## Al2B2N3As in Amm2
PET-OMAD-S (machine-learned potential) results
remark: without LO-TO splitting
maximum zone-center phonon frequency (no LO-TO splitting): 1060 cm⁻¹